First-principles data

| formula | functional | remark | distance to the closest Se atom at the transition state for the easiest surface hop [Å] | transition-state height above the clean surface's topmost atom, for the lowest-barrier hop [Å] | Bader charge at the transition state of the lowest-barrier hop [e] | absolute Hirshfeld spin moment of the adatom at the saddle point of the easiest hop [μ_B] |
|---|---|---|---|---|---|---|
| single In adatom on 1L-MoSe₂ | r²SCAN+rVV10 | the program warned about an electronic state | 3.02 | 2.40 | 0.57 | 0.20 |